DFT results

When Be on Ga's site next to Hf on Ga's site in beta-Ga2O3 (C2/m) (charge 0, on the Ga site with 6 O at 1.94 to 2.08 Å and the Ga site with 4 O at 1.84 to 1.87 Å, atom: Be with 4 O at 1.63 to 1.74 Å, part of the defect) is calculated with r2SCAN ΔSCF (remark: such values missed their lab check, which had only other elements; functionals differ on Be's initial-state shifts), the Be 1s initial-state CLS vs. Be_Ga (q = -1) is 0.51 eV and the final-state contribution to the Be 1s core-level shift relative to Be on the Ga site in charge state -1 is -0.03 eV.
When a Be–Si defect pair (BeAl–SiAl) in aluminum arsenide (AlAs) (charge 0, atom: Be with 4 As at 2.29 to 2.35 Å, part of the defect) is calculated with r2SCAN ΔSCF (remark: such values missed their lab check, which had only other elements; one k-point can split like atoms by about 0.3 eV; functionals differ on Be's initial-state shifts), the Be 1s initial-state CLS vs. Be_Al (q = -1) is 0.36 eV.
We ran r2SCAN ΔSCF on a Be–Li defect pair (Be_Ga–Li_i) in gallium arsenide (GaAs) (charge 0, atom: Be with 4 As at 2.24 to 2.35 Å and 1 Li at 2.41 Å, part of the defect) (remark: such values missed their lab check, which had only other elements; one k-point can split like atoms by about 0.3 eV; functionals differ on Be's initial-state shifts) and found that its Be 1s initial-state CLS vs. Be_Ga (q = -1) is 0.42 eV and its final-state contribution to the Be 1s core-level shift relative to Be on the Ga site in charge state -1 is 0.03 eV.